Simulation summary

crystal & symmetry & method & result \\
\hline
Ba1 K6 O4 & P6₃mc & DFT (r2SCAN) & Eg (r2SCAN, no SOC) 2.31 eV \\
Cl8 Na2 Pb1 Tc1 & P2/m & r2SCAN+rVV10 & electron DOS effective mass 9.6 m_0; effective density of states at the conduction band edge at 300 K 7.4e+20 per cm³; gap to the next-higher conduction band in the same spin channel 0.09 eV; hole effective mass mp* 0.96 m_0; density-of-states mass md* for holes 4.4 m_0; VB effective density of states at 300 K 2.3e+20 per cm³ \\
PaCmO₄ & R-3m & DFT (r2SCAN) & atomic volume 13.6 A^3/atom \\
Cl1 O3 Pb1 V1 & Pnma & r2SCAN+rVV10 & energy above hull (E_hull) 0.0 meV atom⁻¹; cohesive energy 5.12 eV atom⁻¹; D_calc 6.08 g/cm3; DFT+SOC formation energy -2.080 eV atom⁻¹ \\